Computed values

Task: estimate the r²SCAN result for a C dangling bond (backed by three Si, a C adatom over a second-layer C) with added H near the interface of nitrided SiO2 on the polar faces of 4H-SiC (0.4 Å into the amorphous SiO2 from interface 1, the Si face, (0001), of 4H-SiC against nitrided SiO2) (remark: one site in one model; a lower structure may be missing; the same calculation in HSE06 missed its lab check).
Answer: Eb(H) at constant q = 0 (vs. free H atom, Eb > 0 means bound) 4.56 eV, hydrogen binding energy referenced to the isolated atom (εF = E_VBM of 4H-SiC, positive if favorable) 2.51 eV, BE w.r.t. free H atom (positive = bound, midgap EF in 4H-SiC) 3.81 eV and binding energy relative to an isolated H atom with the Fermi level at the conduction band minimum of 4H-SiC (positive = bound) 4.56 eV

Task: estimate the r²SCAN result for the H-decorated N vacancy close to the interface of Si₃N₄ on Si(001) (0.3 Å into the amorphous Si3N4 from interface 1) (remark: one site in one model; the carrier is trapped on other atoms nearby; the defect moves or rebonds away from this site; includes a wider rearrangement of the stack; its depth differs with its charge; not checked against measurements).
Answer: Eb(H) at constant q = 0 (vs. free H atom, Eb > 0 means bound) 4.72 eV

Q: What does HSE give for phosphorus substituting for silicon with added hydrogen close to the interface between HfO₂ and Si(001) (0.4 Å into the Si from interface 1, the upper (001) face of Si against HfO2) (remark: one site in one model; not checked against measurements)?
A: The Eb(H) at constant q = 0 (vs. free H atom, Eb > 0 means bound) is 3.03 eV.

Task: estimate the HSE result for N_O with added H near the a-HfO₂/a-In₂O₃ interface (0.6 Å into the amorphous In2O3 from interface 1) (remark: one site in one model; includes a wider rearrangement of the stack; a lower state of another sort isn't counted; not checked against measurements).
Answer: energy required to remove the H atom to a free atom, with the Fermi level at the CBM of amorphous In₂O₃ 3.71 eV

Task: estimate the HISS result for a Ga dangling bond (backed by three N) with added H near the interface of SiO2 on GaN(1-100) (0.7 Å into the GaN from interface 2) (remark: one site in one model; a lower structure may be missing; not checked against measurements).
Answer: energy cost of removing the bound H as a free atom with EF at mid-gap of GaN 2.10 eV and binding energy with respect to free atomic hydrogen for a Fermi level at the GaN conduction-band edge (positive means favourable) 3.41 eV